Calculated properties

Calculations on splitting of CHCCHCCCHCO* into co-products CHCCHCCCH* and CO* on the (101̄1) face of ruthenium with r2SCAN+rVV10//rev-vdW-DF2 (remark: the same calculation in rev-vdW-DF2 missed its lab check) yield an activation energy from the adsorbed reactant of 1.20 eV. Calculations on the loss of one F atom from adsorbed SiF₃CH₃ to the Mo(110) surface, leaving SiF₂CH₃* and F* with r2SCAN+rVV10//rev-vdW-DF2 (remark: the same calculation in rev-vdW-DF2 missed its lab check; DFT didn't follow the whole path) yield an activation energy from the adsorbed reactant of 0.23 eV and a transition-state energy referenced to the vapour-phase reactant of -0.23 eV. With RPBE//rev-vdW-DF2, we obtain for the reaction Rh(EtCp)(CO)2* → Rh(CO)2* + (EtCp)* on Rh(111) (remark: it probably has a faster way to split; DFT didn't follow the whole path) an activation energy from the adsorbed reactant of 0.88 eV and a transition-state energy referenced to the vapour-phase reactant of -0.48 eV. Calculations on the decomposition of adsorbed MoO(NH)(OH)Cl₂ to adsorbed MoO(OH)Cl₂ and NH over the Mo/N-terminated (001) surface of β-Mo₂N with r2SCAN+rVV10//rev-vdW-DF2 (remark: the same calculation in rev-vdW-DF2 missed its lab check; a lower path, on which other bonds change too, may exist; a much lower path may exist) yield an activation energy from the adsorbed reactant of 1.64 eV. With RPBE//rev-vdW-DF2, we obtain for Cl atom transfer from adsorbed SiCl₂F to the Si-terminated C54-TiSi₂(111) surface, leaving SiClF* (remark: the saddle has no imaginary mode on a rigid slab; the top lies below the separated reactants or products) an activation energy from the adsorbed reactant of 0.15 eV. With RPBE//rev-vdW-DF2, we obtain for the surface reaction CH₂N(C)CH₂(a) → CH₂NC(a) + CH₂(a) over Ni-terminated Ni₂Si(100) (δ phase, axes b < a < c) an activation energy from the adsorbed reactant of 0.98 eV. Calculations on the reaction cyclo[CCCH2CHCCCH2CH]* → CCH2CHCCCH2CHC* on Ir(111) with optB88-vdW//rev-vdW-DF2 (remark: the same calculation in rev-vdW-DF2 missed its lab check) yield an activation energy from the adsorbed reactant of 1.31 eV. With optB88-vdW//rev-vdW-DF2, we obtain for the reaction Mo(N(CH3)2)4* → Mo(CH3NCH2)(N(CH3)2)3* + H* on Si-terminated hexagonal MoSi2(10-11) (remark: the same calculation in rev-vdW-DF2 missed its lab check; the barrier may be too low, as DFT didn't follow the whole path) an activation energy from the adsorbed reactant of 0.97 eV and a transition-state energy referenced to the vapour-phase reactant of -1.52 eV. With RPBE//rev-vdW-DF2, we obtain for the reaction CH* → C* + H* on Al/Sc-terminated Al3Sc(111) precovered with 14.6 N per nm² (1.16 nm² cell) (remark: the surface itself rearranges; the layer rearranges into a lower form than its reference; the layer has a lower arrangement that the search missed; the barrier may be too high, as the path starts above the reactants' lowest state; counts from the reactant's rearranged layer; may include a further rebuilding of the surface) an activation energy from the adsorbed reactant of 2.15 eV.